Calculations on a RhNiAs(100) slab (space group #129) (8.9 Å thick layer) with DFT (PBEsol) yield a density of states within about 0.2 eV of the Fermi level of 0.542 states/eV per atom. With r2SCAN+D4, we obtain for a wurtzite BeO(11-20) slab (space group #186) (10.8 Å thick layer) an electron affinity of 0.9 eV. Experiment gives BeO (P63mc) an electron affinity of 1.5 eV.